First-principles data

* orthorhombic VMoTa₂S₈ (Pmm2): r2SCAN+D3(BJ) density of states within about 0.4 eV of the Fermi energy 0.318 states/eV per atom, DOS spin polarization near EF -12.61 %, largest local magnetic moment (spin contribution) 1.303 Bohr magnetons